Simulation summary

TeS in P1
functional: r2SCAN and r2SCAN+rVV10
highest polar longitudinal frequency: 422 cm-1

SnIr2S5 (tin iridium sulfide) in P2/m
functional: r2SCAN and r2SCAN+rVV10
highest polar longitudinal frequency: 425 cm-1